Formula & System & Functional & Kinetic energy of the departing fragment along the normal (at 18.79 fs) [eV] & Kinetic energy of the departing fragment along the normal (at 36.4 fs) [eV] & Kinetic energy of the departing fragment along the normal (at 61.09 fs) [eV] & Kinetic energy of the departing fragment along the normal (at 91.37 fs) [eV] & Kinetic energy of the departing fragment along the normal (at 122.53 fs) [eV] & Kinetic energy of the departing fragment along the normal (at 158.26 fs) [eV] \\
\hline
Cl-terminated Ge(100)-(2×1) (one Cl per dimer atom) & recoil ejection of GeCl from the surface, kick 25° from the outward normal at a random open azimuth to the group GeCl as a whole, which has 3 Ge-Ge bonds to the surface and whose Ge lies 2.03 Å below the highest atom, 1.28 nm² cell at 0 K, one trajectory after a recoil of 6.356 eV, the departing fragment being the kicked atoms with any ligands that hung on them, less any that have broken away & r2SCAN molecular dynamics & 4.38 & 3.00 & 2.01 & 1.59 & 1.28 & 0.93 \\